Formula  Case  Method  Remark  Common logarithm of the net per-site reaction rate in s⁻¹ at 150 °C, competition from other reactions ignored  Common logarithm of the net per-site reaction rate in s⁻¹ at 250 °C, competition from other reactions ignored  Common logarithm of the net per-site reaction rate in s⁻¹ at 350 °C, competition from other reactions ignored
methylated amorphous SiO2 (a model of SiOCH), with 2.8 Si-CH3 and 1.4 OH per nm²  reaction O-[C4H12NSi]* + CoCp2 → O-Co(C5H5)* + [C4H12NSi]C5H5 (CoCp2 = bis(cyclopentadienyl)cobalt) at a full inhibitor layer of bis(dimethylamino)dimethylsilane (bound by SiMe2(NMe2)2 + H* → SiC4H12N* + C2H7N; 0.7 per nm²), 1.45 nm² cell, gas at 10 Pa  transition-state theory on r²SCAN+rVV10  not checked against measurements; from a constrained structure, not a true saddle; one patch of a glass that a learned potential made; the final products' energy is unknown; the slab may have a lower form; with estimated vibrations  -45.3  -36.7  -30.8